ωB97M-V/C-PCM//B3LYP-D4 gives aq. ClO⁻ oxidation of Si(SiH<sub>3</sub>)<sub>2</sub>(OH)-SiH<sub>3</sub> (Si-Si bond, Si cluster model) (3 extra explicit H2O, [etchant] = 1 M, multistep oxidation pathway) (remark: this method missed its lab check) a Gibbs free energy of the reactant complex relative to the separated reactants at 25 °C of 16.7 kJ/mol, a Gibbs free energy of the first transition state (Si-O bond formation) relative to the separated reactants at 25 °C of 34.9 kJ/mol, a G(intermediate) − G(separated reactants) with the bond still intact at 25 °C of 24.5 kJ/mol, a Gibbs energy of the second transition state relative to the separated reactants (Si-O forms, Si-Si breaks and O-Cl breaks, 25 °C) of 39.4 kJ/mol and a product-complex free energy at 25 °C, referenced to the free reactants of -486.2 kJ/mol. PBE0-D3(BJ)/SMD//B3LYP-D4 predicts that HF-mediated Si–N bond cleavage in the Si(OH)<sub>3</sub>-NHSiH<sub>3</sub> cluster model of SiN_x in water (3 extra explicit H2O, [etchant] = 1 M, associative pathway) (remark: this method missed its lab check) has a Gibbs free energy of the reactant complex relative to the separated reactants at 25 °C of 13.9 kJ/mol, a Gibbs free energy of the first transition state (Si-F bond formation) relative to the separated reactants at 25 °C of 49.4 kJ/mol, a G(adduct intermediate) − G(separated reactants) at 25 °C of -7.9 kJ/mol, a Gibbs free energy change ΔG on going from the separated reactants to the second TS (Si–N scission) at 25 °C of 3.5 kJ/mol and a product-complex free energy at 25 °C, referenced to the free reactants of -39.9 kJ/mol. ωB97M-V/SMD//B3LYP-D4 gives the aqueous cleavage of the Sc-O bond of Sc(OH)F(H2O)-OSc(OH)2(H2O) (a cluster model of Sc2O3) by acid hydrolysis with H3O⁺ (3 further explicit waters, etchant at 1 mol/L, hydrolysis) (remark: this method missed its lab check; includes the metal's uptake of water; the metal may hold too few waters; forms with a further bridge, which can be much lower, were left out) a Gibbs free energy of the reactant complex relative to the separated reactants at 25 °C of -114.9 kJ/mol, a G(TS) − ΣG(isolated reactants) for Sc–O bond cleavage at 25 °C of -54.6 kJ/mol and a product-complex free energy at 25 °C, referenced to the free reactants of -64.1 kJ/mol. r2SCAN-D4/SMD//B3LYP-D4 predicts that the aqueous cleavage of the Zn-O bond of Zn(OH)(H2O)2-OGa(OH)2(H2O) (a cluster model of an oxide of In, Ga, Zn or Sn, such as IGZO or ITO) by F⁻ (3 added explicit waters, c(etchant) = 1 mol/L, via initial addition of the new group to the metal) (remark: this method missed its lab check; includes the metal's uptake of water; the metal may hold too few waters; forms with a further bridge, which can be much lower, were left out) has a Gibbs free energy of the reactant complex relative to the separated reactants at 25 °C of -4.2 kJ/mol, a Gibbs free energy of the first transition state (Zn-F bond formation) relative to the separated reactants at 25 °C of 12.7 kJ/mol, a ΔG(INT) relative to isolated reactants (bond unbroken, new metal-bound group other than H₂O, T = 25 °C) of -12.8 kJ/mol, a Gibbs free energy change ΔG on going from the separated reactants to the second TS (Zn–O scission) at 25 °C of 15.3 kJ/mol and a product-complex free energy at 25 °C, referenced to the free reactants of 3.2 kJ/mol. DLPNO-CCSD(T)/CBS//B3LYP-D4 plus ωB97M-V/SMD solvation gives aq. HO<sub>2</sub>⁻ oxidation of Si(OH)<sub>3</sub>-SiH<sub>3</sub> (Si-Si bond, Si cluster model) (1 further explicit water, etchant at 1 mol/L, multistep oxidation) (remark: this method missed its lab check; with so few waters the separated reactants lie too high, so the etchant seems too reactive) a Gibbs free energy of the reactant complex relative to the separated reactants at 25 °C of -14.3 kJ/mol, a Gibbs free energy of the first transition state (Si-O bond formation) relative to the separated reactants at 25 °C of 8.2 kJ/mol, a G(adduct intermediate) − G(separated reactants) at 25 °C of -10.1 kJ/mol, a ΔG(TS2) vs. separated reactants (Si–O formation, Si–Si and O–O scission, H transfer, 25 °C) of 2.8 kJ/mol and a product-complex free energy at 25 °C, referenced to the free reactants of -566.5 kJ/mol. ωB97M-V/C-PCM//B3LYP-D4 predicts that the aqueous cleavage of the Si-N bond of Si(OH)F2-NHSiH3 (a cluster model of silicon nitride) by HF2⁻ (3 further explicit waters, etchant at 1 mol/L, associative path) (remark: this method missed its lab check) has a Gibbs free energy of the reactant complex relative to the separated reactants at 25 °C of 12.3 kJ/mol, a Gibbs free energy of the first transition state (Si-F bond formation) relative to the separated reactants at 25 °C of 21.3 kJ/mol, a relative Gibbs energy of intermediate 1 (adduct, 25 °C, separated reactants = 0) of -2.4 kJ/mol, a Gibbs free energy change from the isolated reactants to the second transition state (hydrogen transfer) at 25 °C of 9.4 kJ/mol, a free energy of intermediate 2 (an adduct) with respect to the isolated reactants at 25 °C of -6.0 kJ/mol and a product-complex free energy at 25 °C, referenced to the free reactants of -49.8 kJ/mol. ωB97M-V/C-PCM//B3LYP-D4 gives the aqueous cleavage of the Si-O bond of Si(CH3)2(OSi(CH3)3)-OSi(CH3)3 by OH⁻ (3 extra explicit H2O, [etchant] = 1 M, associative pathway) (remark: this method missed its lab check) a Gibbs free energy of the reactant complex relative to the separated reactants at 25 °C of 39.3 kJ/mol, a G(adduct intermediate) − G(separated reactants) at 25 °C of 81.8 kJ/mol, a Gibbs free energy change ΔG on going from the separated reactants to the second TS (Si–O scission) at 25 °C of 89.0 kJ/mol and a product-complex free energy at 25 °C, referenced to the free reactants of 15.9 kJ/mol. r2SCAN-D4/SMD//B3LYP-D4 gives the aqueous cleavage of the B-O bond of [B(OH)F2-OSiH3]⁻ (a cluster model of borosilicate glass) by water (3 further explicit waters, in pure water, dissociative path) (remark: this method missed its lab check) a Gibbs free energy of the reactant complex relative to the separated reactants at 25 °C of 8.8 kJ/mol, a Gibbs energy of the reaction intermediate referenced to the infinitely separated reactants (after bond scission, with no group in its place, 25 °C) of 73.5 kJ/mol and a product-complex free energy at 25 °C, referenced to the free reactants of 19.7 kJ/mol. r2SCAN-D4/SMD//B3LYP-D4 gives Si–O bond rupture in Si(OH)<sub>3</sub>-OH on reaction with HF in aqueous medium (3 extra explicit H2O, [etchant] = 1 M, associative pathway) (remark: this method missed its lab check) a Gibbs free energy of the reactant complex relative to the separated reactants at 25 °C of 10.9 kJ/mol, a Gibbs free energy of the first transition state (Si-F bond formation) relative to the separated reactants at 25 °C of 57.3 kJ/mol, a relative Gibbs energy of intermediate 1 (adduct, 25 °C, separated reactants = 0) of 25.2 kJ/mol, a free energy of intermediate 2 (an adduct) with respect to the isolated reactants at 25 °C of 16.9 kJ/mol, a relative Gibbs energy of TS3 (Si-O scission, 25 °C, separated reactants = 0) of 25.2 kJ/mol and a product-complex free energy at 25 °C, referenced to the free reactants of -6.7 kJ/mol. r2SCAN-D4/SMD//B3LYP-D4 gives the aqueous cleavage of the Si-N bond of Si(OSiH3)3-NHSiH3 (a cluster model of silicon oxynitride) by HF with H3O⁺ (3 further explicit waters, etchant at 1 mol/L, its parts already together, associative path) (remark: this method missed its lab check) a Gibbs free energy of the reactant complex relative to the separated reactants at 25 °C of 25.2 kJ/mol, a G<sub>rel</sub> of the 1st TS (Si–F formation with 2-fold H transfer, 25 °C, separated reactants as reference) of 40.0 kJ/mol, a G(adduct intermediate) − G(separated reactants) at 25 °C of -4.0 kJ/mol, a Gibbs free energy change ΔG on going from the separated reactants to the second TS (Si–N scission) at 25 °C of 10.4 kJ/mol and a product-complex free energy at 25 °C, referenced to the free reactants of -36.6 kJ/mol. PBE0-D3(BJ)/SMD//B3LYP-D4 predicts that the OH⁻-induced Si-Si cleavage in water of the SiH<sub>2</sub>-SiH<sub>2</sub> linkage in the cyclic a-Si model cluster SiH<sub>2</sub>(SiH<sub>2</sub>)<sub>5</sub> (3 extra explicit H2O, [etchant] = 1 M, associative pathway) (remark: this method missed its lab check) has a Gibbs free energy of the reactant complex relative to the separated reactants at 25 °C of 30.1 kJ/mol, a Gibbs free energy of the first transition state (Si-O bond formation) relative to the separated reactants at 25 °C of 55.4 kJ/mol, a relative Gibbs energy of intermediate 1 (adduct, 25 °C, separated reactants = 0) of 33.4 kJ/mol, a ΔG(TS2, Si–Si cleavage) vs. separated reactants at 25 °C of 55.9 kJ/mol, a Gibbs free energy change at 25 °C from the separated reactants to the second intermediate, with the bond broken and a new group bonded to the central atom of 34.1 kJ/mol and a G(TS3, H transfer) − G(isolated reactants) at 25 °C of 37.1 kJ/mol. LC-ωPBE-D3(BJ)/SMD//B3LYP-D4 gives the aqueous cleavage of the Sb-O bond of Sb(OH)2-OSb(OH)2 (a cluster model of the native oxide of a III-V compound of Sb) by OH⁻ (3 extra explicit H2O, [etchant] = 1 M, associative pathway) (remark: this method missed its lab check) a Gibbs free energy of the reactant complex relative to the separated reactants at 25 °C of 4.6 kJ/mol, a relative Gibbs energy of TS1 (Sb-O bond forming and H transfer, 25 °C, separated reactants taken as zero) of 28.3 kJ/mol, a G(adduct intermediate) − G(separated reactants) at 25 °C of 14.4 kJ/mol, a Gibbs energy of the second transition state relative to the separated reactants (Sb-O forms and Sb-O breaks, 25 °C) of 27.7 kJ/mol and a product-complex free energy at 25 °C, referenced to the free reactants of 18.4 kJ/mol.